Crystal & Space group & System & Method & Remark & Defect formation enthalpy ΔH$_{f}$ [eV] \\
\hline
SnGe$_{11}$ & R3 & neutral Ge-on-Sn antisite, 48-atom cell, Sn-rich growth conditions & DFT-PBEsol & - & -0.18 \\
MgZn$_{6}$O$_{7}$ & Imm2 & neutral vacant Zn site (site 1 of 3), vs. pure elements, 28 atoms/cell & DFT-HSE06 & doubtful: it includes the strain energy of another functional's geometry & 6.99 \\
Ca3Cu2Zn2P4 & P-3m1 & neutral Ca vacancy (next to 6 Cu and 6 P), 33-atom cell, from the pure elements & DFT-HSE06 & doubtful: it includes the strain energy of another functional's geometry & 4.03 \\
CaLu$_{2}$O$_{4}$ & Fd$\bar{3}$m & neutral Ca-on-Lu antisite, vs. pure elements, 28 atoms/cell & DFT-PBEsol & - & 3.70 \\
Mo3VS6Se2 & Cm & neutral Se vacancy (site 2 of 2), 24-atom cell, from the pure elements & SevenNet-l3i5 (machine-learned potential) & doubtful: it includes the strain energy of another functional's geometry & 2.22 \\
LiBa4Ta3O12 & Im-3m & neutral O vacancy (5-fold site), 40-atom cell, from the pure elements & DFT-HSE06 & doubtful: it includes the strain energy of another functional's geometry & 6.23 \\
SrCaGa$_{4}$O$_{8}$ & Imm2 & neutral native Sr interstitial, vs. pure elements, 28 atoms/cell & DFT-HSE06 & - & -0.05 \\
Sr$_{2}$InAs$_{2}$ & Cc & neutral interstitial H, vs. pure elements, 30 atoms/cell & PET-MAD-S 1.6 (machine-learned potential) & - & -0.68 \\
Zr$_{2}$Zn$_{3}$ & P4/mbm & neutral vacant Zn site (4-fold site), 30-atom cell, Zr-rich growth conditions & DFT-r2SCAN & - & 1.89 \\
KLa2TaO6 & C2/m & neutral K vacancy, 40-atom cell, from the pure elements & optB86b-vdW & doubtful: it includes the strain energy of another functional's geometry & 4.16 \\
Y2NiZn7 & P-4m2 & neutral Ni-on-Zn antisite (site 5 of 5), 30-atom cell, from the pure elements & DFT-r2SCAN & - & 0.13 \\
SrZnGa$_{2}$Sn & Imm2 & neutral vacant Ga site (5-fold site), vs. pure elements, 25 atoms/cell & DFT-r2SCAN & - & 1.13 \\
Ti$_{2}$Cu$_{3}$Al$_{3}$ & Pmmm & neutral vacant Al site (site 2 of 3), vs. pure elements, 32 atoms/cell & SevenNet-l3i5 (machine-learned potential) & - & 2.48 \\
La6AsP2Se3 & C2/m & neutral He interstitial, 36-atom cell, from the pure elements & MACE-MPA-0 (machine-learned potential) & - & 0.58 \\
Ga$_{3}$Al$_{2}$N$_{4}$P & Cm & neutral P-on-Ga antisite (site 3 of 3), vs. pure elements, 30 atoms/cell & r2SCAN-L & doubtful: it includes the strain energy of another functional's geometry & 2.75 \\
BiSb5SeTe8 & P1 & neutral Te vacancy (site 3 of 8), 30-atom cell, from the pure elements & DFT (LDA) & doubtful: it includes the strain energy of another functional's geometry & 1.89 \\
InGaAsSb & Cm & neutral In-on-Sb antisite (next to 2 Ga and 2 In), 36-atom cell, from the pure elements & MACE-MPA-0+D3(BJ) (machine-learned potential) & - & 0.98 \\
LaYP$_{2}$ & P4/mmm & neutral vacant P site (next to 2 La and 4 Y), vs. pure elements, 32 atoms/cell & DFT-r2SCAN & - & 3.44 \\
rock-salt TaC & Fm-3m & neutral C vacancy, 32-atom cell, C-rich & DFT-PBEsol & doubtful & 0.67 \\
InAl2BP4 & Pm & neutral P vacancy (site 4 of 4), 32-atom cell, from the pure elements & DFT (LDA) & doubtful: it includes the strain energy of another functional's geometry & 1.99 \\
double perovskite Ba$_{2}$LuBiO$_{6}$ & - & neutral vacant Ba site, vs. pure elements, 30 atoms/cell & DFT-PBEsol & - & 9.00 \\
CaPbSn$_{2}$O$_{6}$ & Amm2 & neutral Pb-on-Sn antisite, vs. pure elements, 30 atoms/cell & DFT-PBEsol & doubtful: the cell isn't fully relaxed & 2.56 \\
Si$_{7}$C$_{4}$Ge$_{3}$ & R3 & neutral vacant C site (site 2 of 2), vs. pure elements, 42 atoms/cell & SevenNet-l3i5+D3(BJ) (machine-learned potential) & - & -0.08 \\
Zn$_{2}$TiO$_{4}$ & Imma & neutral vacant Ti site, vs. pure elements, 28 atoms/cell & vdW-DF-C09 & doubtful: it includes the strain energy of another functional's geometry & 14.38 \\